AlGa7As8 (F-43m), gallium-site hafnium, an ordered alloy, on the 24g site with 4 As neighbours at a mean 2.46 Å by r2SCAN meta-GGA => Bader charge on Hf for defect charge state q = +1 1.83 e, Bader charge on Hf for defect charge state q = 0 1.66 e